RPBE//rev-vdW-DF2 gives a single Rh atom adsorbed on Rh(211) with 15.0 preadsorbed O atoms per nm² (cell cross-section 1.07 nm^2) (remark: the same calculation in rev-vdW-DF2 missed its lab check on clean surfaces; the surface itself rearranges; the layer rearranges into a higher form than its reference, and a lower one may exist; the search may have missed a lower arrangement of the layer) a formation energy relative to the Rh bulk phase of 0.21 eV and a weakening of adsorption relative to the clean surface (positive if weaker) of -0.13 eV.

RPBE//rev-vdW-DF2 gives CCOH adsorbed on the Ir(100) surface (remark: the same calculation in rev-vdW-DF2 missed its lab check) an E_f [CH₄(g)/H₂O(g)/H₂(g) reference] of 3.07 eV.

rev-vdW-DF2 predicts that H(ads) on Ru(10-15) predosed with Si to 5.9 atoms per nm² (cell cross-section 1.35 nm^2) (remark: this method missed its lab check on clean surfaces) has a H₂(g)-referenced formation energy of -0.61 eV and a weakening of adsorption relative to the clean surface (positive if weaker) of 0.03 eV.

HSE06 (relaxed in HSE06) gives the F_O defect in a-In-Ga-Zn-O with a cation ratio of In:Ga:Zn = 1:1:2 (at an O site with original bond lengths of 1.79 and 1.85 Å (Ga–O) and 1.94 Å (Zn–O), EF at the CBM, relative to ½F₂ and ½O₂) (remark: a learned potential made the glass; not checked against measurements; one site in one model; it settled at another place or with other bonds) an E_form, charge state +1 of -0.49 eV.

DD-PBE0 gives interstitial F in amorphous Ga-Zn oxide (Ga:Zn = 5:1) (at a site where it rests at charge -1 as a fluoride ion, with F bonded to Ga at 1.94 Å, Ga at 1.96 Å, Fermi level at the conduction band minimum, against ½F2) (remark: a learned potential made the glass; not checked against measurements; one site in one model) an E_form, charge state -1 of -4.21 eV.

rev-vdW-DF2 gives hfac adsorbed on Al-terminated θ-CuAl2(001) precovered with 8.2 F per nm² (1.83 nm² cell, hfac: hexafluoroacetylacetonate) (remark: this method missed its lab check on clean surfaces; the surface itself rearranges; the layer rearranges into a lower form than its reference; an adsorbed state may be short-lived; may include a further rebuilding of the surface) a formation energy referenced to gas-phase H₂O, CH₄, HF and H₂ of 6.78 eV and a weakening of adsorption relative to the clean surface (positive if weaker) of 0.54 eV.

r²SCAN+rVV10//rev-vdW-DF2 predicts that cyclo[CCHCHCHCH] adsorbed on Al/Ir-terminated IrAl(110) precovered with 4.9 AlCl per nm² (cell cross-section 1.02 nm^2) (remark: the same calculation in rev-vdW-DF2 missed its lab check on clean surfaces; the layer rearranges into a higher form than its reference, and a lower one may exist) has a formation energy w.r.t. CH₄(g) + H₂(g) of 6.82 eV and a weakening of adsorption relative to the clean surface (positive if weaker) of 0.42 eV.

optB88-vdW//rev-vdW-DF2 predicts that N(CH₃)₂ on the Si-terminated (10-12) surface of NbSi₂ precovered with 5.9 C/nm² (cell cross-section 1.53 nm^2) (remark: the same calculation in rev-vdW-DF2 missed its lab check on clean surfaces; the surface itself rearranges; the layer rearranges into a lower form than its reference; the search may have missed a lower arrangement of the layer; the layer is metastable) has an E_f [CH₄(g)/NH₃(g)/H₂(g) reference] of 1.13 eV and a weakening of adsorption relative to the clean surface (positive if weaker) of 0.63 eV.

HISS predicts that N on O's site in amorphous Ga-Zn oxide (Ga:Zn = 1:1) (at an O site originally bonded to Ga at 1.85 Å, Ga at 1.89 Å, Zn at 2.12 Å, Zn at 2.25 Å, Fermi level at the conduction band minimum, against ½N2 and ½O2) (remark: a learned potential made the glass; not checked against measurements, and a related check on crystals missed; one site in one model) has an E_form, charge state +1 of 7.25 eV and an E_form, charge state -1 of 3.17 eV.

HISS gives the O interstitial near the SiO₂/4H-SiC(1-100) interface (0.1 Å into amorphous SiO₂ from interface 2, bonded to 3 Si at charge +2 and to 2 Si at charge -2, EF at the VBM of 4H-SiC, relative to O₂ molecules) (remark: one site in one model; not checked against measurements) an E_form(q = 0) of -1.57 eV.

optB88-vdW//rev-vdW-DF2 predicts that atomic H adsorbed on Mo(110) precovered with 1.7 PhMe per nm² (cell cross-section 1.75 nm^2) (remark: the same calculation in rev-vdW-DF2 missed its lab check on clean surfaces; the search may have missed a lower arrangement of the layer) has a H₂(g)-referenced formation energy of -0.68 eV.

r2SCAN meta-GGA predicts that gallium substituting for aluminum near the interface of amorphous Al₂O₃ on amorphous In₃GaZn₂O₈ (1.7 Å into the amorphous Al2O3 from interface 1, at a site bonded to 4 O, Fermi level at the VBM of amorphous In3GaZn2O8, against α-Ga and fcc Al) (remark: one site in one model; not checked against measurements) has an E_form(q = 0) of 2.99 eV.

r2SCAN meta-GGA predicts that interstitial oxygen near the interface between amorphous La₂O₃ and the underlying amorphous SiO₂ (position 1.8 Å into a-La₂O₃ from interface 1, 4 La nearest neighbours at charge +2, 4 La nearest neighbours at charge -2, EF at the top of the a-La₂O₃ valence band, chemical potential set by O₂ molecules) (remark: one site in one model; the defect moves or rebonds away from this site; not converged with the cell's size; its depth differs with its charge; not checked against measurements) has an E_form(q = +2) of -1.76 eV.

HISS gives a Ga vacancy near the SiO₂ interface on both polar faces of Al₀.₂₅Ga₀.₇₅N (3.2 Å into the Al0.25Ga0.75N from interface 1, the metal face, (0001), of Al0.25Ga0.75N against SiO2, at a site bonded to 4 N, Fermi level at the VBM of Al0.25Ga0.75N, against α-Ga) (remark: one site in one model; a broken-symmetry spin state; a hybrid's energy for a metal is a doubtful reference; not checked against measurements) an E_form(q = +1) of 6.29 eV.

r2SCAN meta-GGA gives the N_O defect in a-In-Ga-Zn-O with a cation ratio of In:Ga:Zn = 1:4:1 (in place of an O atom that had three Ga neighbors at 1.85, 1.91 and 2.01 Å, Fermi level at the bottom of the conduction band, with 1/2 N₂ and 1/2 O₂ as references) (remark: a learned potential made the glass; not checked against measurements, and a related check on crystals missed; one site in one model; includes a lasting rearrangement of the glass) an E_form, charge state -1 of 3.61 eV.

HSE06 hybrid DFT gives an As vacancy near the interface of In₀.₅Al₀.₅As strained in-plane to the In₀.₅Ga₀.₅As(001) lattice (6.6 Å into the In0.5Ga0.5As from interface 1, at a site bonded to 2 Ga + 2 In, Fermi level at the VBM of In0.5Ga0.5As, against grey As) (remark: one site in one model; not checked against measurements) an E_form(q = +3) of 2.65 eV, an E_form(q = +2) of 2.65 eV, an E_form(q = +1) of 2.08 eV, an E_form(q = 0) of 2.85 eV and an E_form(q = -2) of 4.70 eV.

HISS gives an oxygen vacancy near the a-Al₂O₃/β-Ga₂O₃(-201) interface (1.1 Å into the β-Ga2O3 from interface 1, at a site bonded to 3 Ga, Fermi level at the VBM of β-Ga2O3, against O2 molecules) (remark: one site in one model; not checked against measurements) an E_form(q = +1) of 1.97 eV and an E_form(q = 0) of 4.67 eV.

optB88-vdW//rev-vdW-DF2 gives Hf(CH₃O)(CH₃)/HfSi(210) (Si termination, lattice parameters b < c < a) (remark: the same calculation in rev-vdW-DF2 missed its lab check) a formation energy taking Hf(s), CH₄(g), H₂O(g) and H₂(g) as the reference states of -0.59 eV.

r2SCAN meta-GGA gives an As vacancy near the Al₂O₃/In-terminated InAs(001) interface (8.2 Å into the InAs from interface 2, the lower cation-terminated (001) face of InAs against Al2O3, at a site bonded to 4 In, Fermi level at the VBM of InAs, against grey As) (remark: one site in one model; not checked against measurements) an E_form(q = +3) of 2.81 eV, an E_form(q = +2) of 2.85 eV, an E_form(q = +1) of 2.35 eV, an E_form(q = 0) of 2.83 eV and an E_form(q = -1) of 3.14 eV.

RPBE//rev-vdW-DF2 predicts that MoP(PF₃) bound to the (001) face of β-Mo₂N terminated by both molybdenum and nitrogen (remark: the same calculation in rev-vdW-DF2 missed its lab check) has a formation energy taking Mo(s), HF(g), PH₃(g) and H₂(g) as the reference states of -2.02 eV.

HISS predicts that interstitial hydrogen near the interface between amorphous Y₂O₃ and the underlying amorphous SiO₂ (depth of 2.0 Å in amorphous SiO₂ from interface 1, 1 O neighbor(s) in charge state +1, 1 Si neighbor(s) in charge state -1, EF = E_VBM of a-Y₂O₃, referenced to molecular H₂) (remark: one site in one model; not checked against measurements) has an E_form(q = +1) of -3.59 eV.

optB88-vdW//rev-vdW-DF2 gives N(CH₃)₂ on Al/Rh-terminated RhAl(110) with 11.9 preadsorbed Al atoms/nm² (cell cross-section 1.01 nm^2) (remark: the same calculation in rev-vdW-DF2 missed its lab check on clean surfaces) an E_f [CH₄(g)/NH₃(g)/H₂(g) reference] of 0.31 eV and a weakening of adsorption relative to the clean surface (positive if weaker) of -0.98 eV.

HSE06 hybrid DFT predicts that F_O in a-Ga₂O₃ (mean over 9 sites with 2 Ga around the defect's anion, Fermi level at the conduction band minimum, against ½F2 and ½O2) (remark: a learned potential made the glass; not checked against measurements) has an E_form, charge state +1 of 0.19 eV.

RPBE//rev-vdW-DF2 predicts that AlH(CH₃) on the Al-terminated (110) surface of Al₃Ta precovered with 5.7 I/nm² (cell cross-section 1.4 nm^2) (remark: the same calculation in rev-vdW-DF2 missed its lab check on clean surfaces; the layer rearranges into a higher form than its reference, and a lower one may exist; an adsorbed state may be short-lived) has a ΔE_form with Al(s) and CH₄(g) as reference states of 0.51 eV and a weakening of adsorption relative to the clean surface (positive if weaker) of 0.13 eV.

HISS gives Zn on Hf's site near the interface of amorphous HfO2 on amorphous InGa3Zn2O8 (2.5 Å into the amorphous HfO2 from interface 2, at a site bonded to 6 O, Fermi level at the VBM of amorphous InGa3Zn2O8, against hcp Zn and hcp Hf) (remark: one site in one model; a hybrid's energy for a metal is a doubtful reference; not checked against measurements) an E_form(q = -2) of 12.88 eV.

RPBE//rev-vdW-DF2 gives SiI₂N(CH₃)₂ adsorbed on the Si-terminated Mo₅Si₃(110) surface (remark: the same calculation in rev-vdW-DF2 missed its lab check; some starts fell apart, so it may be short-lived) a formation energy relative to CH₄(g), NH₃(g), SiH₄(g), HI(g) and H₂(g) of 0.73 eV.

HISS predicts that interstitial H near the interface of Si3N4 on Si(111) (0.1 Å into the amorphous Si3N4 from interface 2, bonded to 1 N at charge +1, bonded to 1 Si at charge -1, Fermi level at the VBM of Si, against H2 molecules) (remark: one site in one model; not checked against measurements) has an E_form(q = +1) of -0.16 eV, an E_form(q = 0) of 0.53 eV and an E_form(q = -1) of 1.53 eV.

HSE06 (relaxed in HSE06) predicts that the F-for-O substitution in amorphous Ga-Zn oxide with 1 Ga to every 2 Zn (O site with Ga–O = 1.77 Å and Zn–O = 1.90, 1.96 Å before defect formation, EF = E_CBM, chemical potentials from ½F₂ and ½O₂) (remark: a learned potential made the glass; not checked against measurements; one site in one model; the ion has left its site, so it's more like an interstitial near a neutral vacancy) has an E_form, charge state -1 of 0.33 eV.

RPBE//rev-vdW-DF2 predicts that Ni(tmeda)(C2H4)Cl adsorbed on Al-terminated Ni2Al3(10-11) (tmeda: tetramethylethylenediamine) (remark: the same calculation in rev-vdW-DF2 missed its lab check; some starts fell apart, so it may be short-lived) has a formation energy w.r.t. Ni(s) + CH₄(g) + NH₃(g) + HCl(g) + H₂(g) of 7.86 eV.

HISS gives low-density amorphous InGaZnO₄ (4.75 g/cm³) with one O atom replaced by F (EF = E_CBM, chemical potentials from ½F₂ and ½O₂, O site with bonds of 1.88 Å to Ga, 2.10 and 2.22 Å to In and 2.47 Å to Zn before substitution) (remark: a learned potential made the glass; not checked against measurements; one site in one model; may include the glass's own relaxation; includes a lasting rearrangement of the glass) an E_form, charge state -1 of -0.81 eV.

HISS predicts that interstitial H near the interface of amorphous Al2O3 on ZnO(11-20) (5.5 Å into the ZnO from interface 1, bonded to 1 O at charge +1, bonded to 3 Zn at charge -1, Fermi level at the VBM of ZnO, against H2 molecules) (remark: one site in one model; not checked against measurements) has an E_form(q = +1) of -2.24 eV, an E_form(q = 0) of 2.73 eV and an E_form(q = -1) of 5.36 eV.

r²SCAN+rVV10//rev-vdW-DF2 gives O/CoSi₂(111) (adatom, Si-terminated surface, preadsorbed N at 9.9 nm⁻²) (cell cross-section 1.12 nm^2) (remark: the same calculation in rev-vdW-DF2 missed its lab check on clean surfaces; the surface itself rearranges; an adsorbed state may be short-lived; may include a further rebuilding of the surface) a formation energy w.r.t. H₂O(g) + H₂(g) of -1.51 eV and a weakening of adsorption relative to the clean surface (positive if weaker) of -1.38 eV.